tin(IV) oxide (SnO2) (space group P3_221), (0001) surface, 8.5 Å slab by HSE06@PBE -> EA 5.62 eV [lab value: SnO2 (P42/mnm): electron affinity = 5 eV]
ordered InP0.5Sb0.5(11-20) surface (space group R3m), 4.4 Å slab by PBEsol -> EA 3.63 eV